DFT results

- sodium orthothiostannate in P4̄2₁c, No. 114, uniaxial [110] strain of -1%: r2SCAN meta-GGA directional harmonic mean hole mass ⟨1/mh*⟩⁻¹ 1.091 mₑ
- ZnCdSeTe in Pmm2, No. 25: DFT (PBE) volume 30 Å³ per atom
- strontium aluminum tantalate in P4/mmm, No. 123, +1.5% (110) biaxial strain: PET-OMat-S (machine-learned potential) volume 13 Å³ per atom
- CoNiB₂ in P2₁/m, No. 11, uniaxial [001] strain of -0.8%: DFT (PBEsol) (remark: doubtful: the average over energy may be far from the value at the Fermi level itself, and can even change the other way) density of states within about 0.2 eV of the Fermi energy 0.463 states/eV per atom
- CaVAsO₆ in Cm, No. 8, -1% (001) biaxial strain: PET-OMAD-S (machine-learned potential) volume 14 Å³ per atom
- CdO, sheet, on the lattice of SnO: DFT (PBEsol) (remark: without LO-TO splitting) highest phonon wavenumber at q = 0 (without LO–TO splitting) 394 cm^-1
- CoNi2Si6 in Immm, -1% biaxial strain in the (001) plane: DFT (PBEsol) unit cell dimension a 3.744 Å, b lattice parameter 5.279 Å, unit-cell parameter c 11.43 Å, density 5.069 g cm⁻³, average nearest-neighbor distance 2.293 Å, shortest Si–neighbor distance in the first coordination shell 2.289 Å
- titanium orthosilicate in P2, No. 3: rigid-ion Morse (force field) K0 19 GPa